Measurements on unstrained C (diamond, Fd-3m) find a thermal conductivity of 19.5 W/(cm K) (300 K). diamond (C) (uniaxial strain ε = -0.5% along [110]) was studied in PET-OMat-S (machine-learned potential), where its directionally averaged lattice thermal conductivity κ_L at room temperature equals 2243 W/m-K and its lattice thermal conductivity (κ_xx + κ_yy + κ_zz)/3 at room temperature with one isotope per element equals 3179 W/m-K. Within SevenNet-0 (machine-learned potential), Zn3Mg2S4Te (R3m, rhombohedral) ((0001) plane strained biaxially by +0.75%) is found to have a lowest q = 0 optical phonon frequency ν_opt (minus sign if imaginary) of 22.66 cm^-1.